compound & system & functional & remark & log₁₀ of the net reaction rate per surface site (s⁻¹) at 150 °C, side reactions ignored & log₁₀ of the net reaction rate per surface site (s⁻¹) at 250 °C, side reactions ignored & log₁₀ of the net reaction rate per surface site (s⁻¹) at 350 °C, side reactions ignored \\
\hline
amorphous SiO2 with 4.1 OH per 100 Å² of surface & reaction O-H* + Hf(NMe2)4 → O-Hf(NMe2)3* + HNMe2 (Hf(NMe2)4 = tetrakis(dimethylamido)hafnium) at a full inhibitor layer of benzotriazole (bound by benzotriazole + OH* → C6H4N3* + H2O; 2.1 per nm²), cell footprint 1.45 nm², gas pressure set to 10 Pa & transition-state theory on HSE06-D3(BJ)//r2SCAN+rVV10 & not checked against measurements; one patch of a glass that a learned potential made; the slab has a lower form; with estimated vibrations & -2.5 & -2.9 & -3.2 \\